Q: What does rev-vdW-DF2 give for incoming H atom adsorbed on Ru(10-15) with 8.9 NH per nm² already on the surface (supercell area of 1.35 nm²)?
A: The minimum adsorbate–surface H–Ru distance is 1.78 angstrom.